Compound	Theory	Sheet resistance [Ω/sq]	Active dopant at the surface [10¹⁹ cm⁻³]
annealed (1210 °C, 0.001 s) Si stack of 35 nm with P at 2.35×10²⁰ per cm³ atop a substrate with B at 7×10¹⁷ per cm³	VASP (r2SCAN) with the Fermi model	171	21.8